Crystal, Symmetry, Method, Result
At3Cl2, P1, r²SCAN+rVV10, "electrons per atom (filled shells, At 6p) 4.7; band centre from the valence band top (filled shells, At 6p) -2.10 eV; electrons per atom (filled shells, Cl 3p) 5.4; band centre from the valence band top (filled shells, Cl 3p) -3.28 eV"
La3PdCu2In3, P-62m, r2SCAN meta-GGA, "electrons per atom (filled shells, Cu 3d) 9.7; band centre from the Fermi level (filled shells, Cu 3d) -3.23 eV; electrons per atom (filled shells, In 5s) 1.1; band centre from the Fermi level (filled shells, In 5s) -5.55 eV; electrons per atom (filled shells, In 5p) 2.2; band centre from the Fermi level (filled shells, In 5p) -2.02 eV"
C6H8I4N4Pb, C2/c, r²SCAN+rVV10, "electrons per atom (filled shells, Pb 6s) 2.0; band centre from the valence band top (filled shells, Pb 6s) -7.08 eV; electrons per atom (filled shells, Pb 6p) 1.6; band centre from the valence band top (filled shells, Pb 6p) -3.28 eV; electrons per atom (filled shells, C 2p) 2.4; band centre from the valence band top (filled shells, C 2p) -6.33 eV"
monoclinic Cu2HgSiSeS3, Cm, r2SCAN meta-GGA, "electrons per atom (filled shells, Cu 3d) 9.8; band centre from the valence band top (filled shells, Cu 3d) -1.70 eV; electrons per atom (filled shells, Hg 5d) 10; band centre from the valence band top (filled shells, Hg 5d) -7.28 eV; electrons per atom (filled shells, Si 3p) 2.2; electrons per atom (filled shells, Se 4p) 4.7"
La3NiPt2Zn3, P-62m, r2SCAN meta-GGA, "electrons per atom (filled shells, La 5d) 2.4; band centre from the Fermi level (filled shells, La 5d) -2.60 eV; electrons per atom (filled shells, La 4f) 0.2; band centre from the Fermi level (filled shells, La 4f) -2.15 eV; electrons per atom (filled shells, Ni 3d) 9.0; band centre from the Fermi level (filled shells, Ni 3d) -1.64 eV"
YMnInTe3, Pnma, r²SCAN+rVV10, "electrons per atom (filled shells, Y 4d) 1.9; electrons per atom (filled shells, Mn 3d) 5.4; band centre from the valence band top (filled shells, Mn 3d) -3.36 eV; electrons per atom (filled shells, In 5s) 1.9; band centre from the valence band top (filled shells, In 5s) -3.40 eV; electrons per atom (filled shells, In 5p) 1.1"
Fe3Sb2O4Br4, Cmce, r²SCAN+U+rVV10, "electrons per atom (filled shells, Fe 3d) 6.2; band centre from the valence band top (filled shells, Fe 3d) -3.23 eV; electrons per atom (filled shells, Sb 5s) 1.6; band centre from the valence band top (filled shells, Sb 5s) -6.76 eV; electrons per atom (filled shells, Sb 5p) 1.5; band centre from the valence band top (filled shells, Sb 5p) -4.08 eV"
rhombohedral IrTe2Br, R3m, r²SCAN+rVV10, "electrons per atom (filled shells, Br 4p) 5.3; band centre from the valence band top (filled shells, Br 4p) -2.85 eV"
monoclinic Sr5Si2N6, C2/c, r2SCAN meta-GGA, "electrons per atom (filled shells, Si 3p) 1.1; band centre from the valence band top (filled shells, Si 3p) -3.66 eV; electrons per atom (filled shells, N 2p) 4.7; band centre from the valence band top (filled shells, N 2p) -1.98 eV"
tetragonal Ca2Ni3AlP4, P-4m2, r2SCAN meta-GGA, "electrons per atom (filled shells, Ni 3d) 8.9; band centre from the Fermi level (filled shells, Ni 3d) -2.51 eV; electrons per atom (filled shells, Al 3p) 2.2; electrons per atom (filled shells, P 3p) 4.0; band centre from the Fermi level (filled shells, P 3p) -4.64 eV"
tetragonal Cs2EuCl4, I4/mmm, r²SCAN+rVV10, "electrons per atom (filled shells, Cl 3p) 5.6; band centre from the valence band top (filled shells, Cl 3p) -5.27 eV"
YZr5Al3, P63/mcm, r2SCAN meta-GGA, "electrons per atom (filled shells, Y 4d) 2.2; band centre from the Fermi level (filled shells, Y 4d) -1.48 eV; electrons per atom (filled shells, Zr 4d) 3.1; band centre from the Fermi level (filled shells, Zr 4d) -1.33 eV; electrons per atom (filled shells, Al 3p) 2.4; band centre from the Fermi level (filled shells, Al 3p) -1.89 eV"
CaPdZnGa2, I-4m2, r2SCAN meta-GGA, "electrons per atom (filled shells, Ga 4p) 2.8; band centre from the Fermi level (filled shells, Ga 4p) -2.65 eV"
C14H15NO3, P21, r²SCAN+rVV10, "electrons per atom (filled shells, C 2p) 2.7; band centre from the valence band top (filled shells, C 2p) -4.59 eV; electrons per atom (filled shells, H 1s) 0.7; band centre from the valence band top (filled shells, H 1s) -5.09 eV; electrons per atom (filled shells, O 2p) 4.4; band centre from the valence band top (filled shells, O 2p) -3.58 eV"
rhombohedral CmZnPO, R-3m, r2SCAN meta-GGA, "electrons per atom (filled shells, P 3p) 4.5; band centre from the valence band top (filled shells, P 3p) -2.85 eV; electrons per atom (filled shells, O 2p) 4.8; band centre from the valence band top (filled shells, O 2p) -4.37 eV"
CrCoB3, Cmcm, r2SCAN meta-GGA, "electrons per atom (filled shells, Cr 3d) 5.1; band centre from the Fermi level (filled shells, Cr 3d) -2.95 eV; electrons per atom (filled shells, Co 3d) 7.8; band centre from the Fermi level (filled shells, Co 3d) -2.38 eV; electrons per atom (filled shells, B 2p) 2.6; band centre from the Fermi level (filled shells, B 2p) -5.92 eV"